Calculated properties

1. triclinic Cu5InSe4 (P1): r2SCAN+rVV10 E_f -0.23 eV/atom
2. monoclinic Bi2S5 (C2): r²SCAN E_f -0.28 eV/atom
3. monoclinic Bi4O2(SO4)S3 (Cm): r2SCAN+rVV10 E_f -1.09 eV/atom
4. monoclinic NbFeNiAs (P2_1): r2SCAN+rVV10 E_f -0.28 eV/atom
5. NbO2F (P42/m): r²SCAN E_f -2.95 eV/atom
6. monoclinic Cu2ZnAs2 (P2_1/c): r2SCAN+rVV10 E_f 0.03 eV/atom
7. rhombohedral Ca3Mn4Bi4Te (R-3m): r2SCAN+rVV10 E_f -0.66 eV/atom
8. monoclinic Zn2GaO3(NO3) (P2_1/c): r2SCAN+rVV10 E_f -1.29 eV/atom
9. triclinic CaNiMoO6 (P-1): r2SCAN+U E_f -1.96 eV/atom
10. Sr2Pb2HoCu3O8 (P4/mmm): r²SCAN E_f -1.93 eV/atom
11. Ca2Pd2O5 (Pbam): r²SCAN E_f -1.77 eV/atom
12. orthorhombic CrFeGe (Pbcm): r²SCAN E_f 0.04 eV/atom
13. monoclinic TaNbSb2 (C2/m): r2SCAN+rVV10 E_f -0.24 eV/atom
14. orthorhombic GaRuO4 (P2_12_12): r²SCAN E_f -1.47 eV/atom
15. trigonal Mg2CdBi2 (P-3m1): r2SCAN+rVV10 E_f -0.14 eV/atom
16. orthorhombic BaFeGaO4 (Cmc2_1): r²SCAN E_f -2.30 eV/atom
17. triclinic Ti2GeO2 (P1): r²SCAN E_f -2.21 eV/atom
18. tetragonal Co2NiPt (P4/mmm): r²SCAN E_f -0.10 eV/atom
19. LaMnN2 (C2): r²SCAN E_f -1.13 eV/atom
20. Ac2Fe2GeSi3 (Amm2): r²SCAN E_f -0.45 eV/atom
21. rhombohedral Al5BiP4 (R-3m), spin-unpolarized: r2SCAN+rVV10 E_f -0.48 eV/atom
22. hexagonal Hf2VN4 (P6_3/mmc): r²SCAN E_f -1.57 eV/atom
23. tetragonal Ta2WC2 (P4/nmm): r²SCAN E_f -0.56 eV/atom
24. Sr3NiO4 (Immm): r2SCAN+U E_f -2.52 eV/atom